Calculated properties

compound, symmetry, functional, result
Pb₃IBrF₄, "I4mm, #107", r2SCAN+rVV10, "lowest optical vibration at Γ 30 cm⁻¹; highest vibration at Γ, with the longitudinal shift 340 cm⁻¹; least principal static permittivity 16.20"
ZnBeK₂As₂, "Pmmn, #59", r2SCAN+rVV10, "lowest optical vibration at Γ 56 cm⁻¹; highest vibration at Γ, with the longitudinal shift 565 cm⁻¹"
LaLiAs₂, "P4/nmm, #129", DFT (r2SCAN), "lowest optical vibration at Γ -206 cm⁻¹; highest vibration at Γ, without the longitudinal shift 405 cm⁻¹"
W₂Hg₂TeSe₃, "P3m1, #156", r2SCAN+rVV10, "lowest optical vibration at Γ 13 cm⁻¹; highest vibration at Γ, with the longitudinal shift 302 cm⁻¹"
Ag₂GeS₃, "Cmc2₁, #36", r2SCAN+rVV10, lowest optical vibration at Γ 23 cm⁻¹; top vibration frequency 444 cm⁻¹
MgTi4InC2, P-6m2, DFT (r2SCAN), "lowest optical vibration at Γ 67 cm⁻¹; highest vibration at Γ, without the longitudinal shift 625 cm⁻¹"
CdMgSi₂As₄, "Pc, #7", r2SCAN+rVV10, "lowest optical vibration at Γ 47 cm⁻¹; highest vibration at Γ, with the longitudinal shift 423 cm⁻¹"
InBrF₂, "C2/m, #12", r2SCAN+rVV10, "lowest optical vibration at Γ 63 cm⁻¹; highest vibration at Γ, with the longitudinal shift 488 cm⁻¹"
AlC₂O₃, "C2/m, #12", r2SCAN+rVV10, "lowest optical vibration at Γ 146 cm⁻¹; highest vibration at Γ, with the longitudinal shift 1833 cm⁻¹"
Na2O2, P42/mnm, r2SCAN+rVV10, "lowest optical vibration at Γ 40 cm⁻¹; highest vibration at Γ, with the longitudinal shift 903 cm⁻¹"
ordered K₀.₅Na₀.₅Te, "P6₃/mmc, #194", r2SCAN+rVV10, "lowest optical vibration at Γ 12 cm⁻¹; highest vibration at Γ, with the longitudinal shift 186 cm⁻¹"
calcium thiocyanate (Ca(SCN)₂), "C2/c, #15", r2SCAN+rVV10, "lowest optical vibration at Γ 81 cm⁻¹; highest vibration at Γ, with the longitudinal shift 2127 cm⁻¹"
GaInTe₅, "I4̄, #82", r2SCAN+rVV10, "lowest optical vibration at Γ 50 cm⁻¹; highest vibration at Γ, with the longitudinal shift 218 cm⁻¹"
lutetium oxychloride (LuOCl), "R3̄m, #166", r2SCAN+rVV10, "lowest optical vibration at Γ 88 cm⁻¹; highest vibration at Γ, with the longitudinal shift 568 cm⁻¹; least principal static permittivity 4.75"
holmium oxybromide (HoOBr), "P4/nmm, #129", r2SCAN+D4, "lowest optical vibration at Γ 71 cm⁻¹; highest vibration at Γ, with the longitudinal shift 598 cm⁻¹; least principal static permittivity 5.49"
CrP₂H, "R3̄m, #166", r2SCAN+rVV10, "lowest optical vibration at Γ 82 cm⁻¹; highest vibration at Γ, with the longitudinal shift 2343 cm⁻¹"
α-mercury sulfide, -, r2SCAN+rVV10, "lowest optical vibration at Γ 37 cm⁻¹; highest vibration at Γ, with the longitudinal shift 358 cm⁻¹"
Na3SCl, R3c, r2SCAN+rVV10, "lowest optical vibration at Γ 95 cm⁻¹; highest vibration at Γ, with the longitudinal shift 318 cm⁻¹; mean frequency of the polar vibrations 145 cm⁻¹"
CuK₂BAs₂, "C2/m, #12", r2SCAN+rVV10, "lowest optical vibration at Γ -26 cm⁻¹; highest vibration at Γ, with the longitudinal shift 1020 cm⁻¹"
Te₃O₅F₂, "P2₁, #4", r2SCAN+rVV10, "lowest optical vibration at Γ 48 cm⁻¹; highest vibration at Γ, with the longitudinal shift 820 cm⁻¹; least principal static permittivity 15.38"
PdTe₃Se₂, "P3̄m1, #164", r2SCAN+rVV10, "lowest optical vibration at Γ -16 cm⁻¹; highest vibration at Γ, without the longitudinal shift 199 cm⁻¹"
ZrHfSr₂O₆, "P2₁/c, #14", DFT (r2SCAN), "lowest optical vibration at Γ 93 cm⁻¹; highest vibration at Γ, with the longitudinal shift 801 cm⁻¹; mean frequency of the polar vibrations 164 cm⁻¹"
InLuS₂, "R3̄m, #166", r2SCAN+rVV10, "lowest optical vibration at Γ 39 cm⁻¹; highest vibration at Γ, with the longitudinal shift 291 cm⁻¹; mean frequency of the polar vibrations 58 cm⁻¹"
barium triselenide (BaSe₃), "P4̄2₁m, #113", r2SCAN+rVV10, "lowest optical vibration at Γ 63 cm⁻¹; highest vibration at Γ, with the longitudinal shift 254 cm⁻¹"